At the r2SCAN + spin-orbit coupling level, BaCa2BiAs in P4mm shows a undoped Seebeck coefficient (900 K) of -597 μV/K.
In experiments on InAs (F-43m), the formation enthalpy is -58.6 kJ/mol (298 K). According to DFT (r2SCAN), rock-salt InAs in Fm-3m has an energy of formation of -0.15 eV per atom.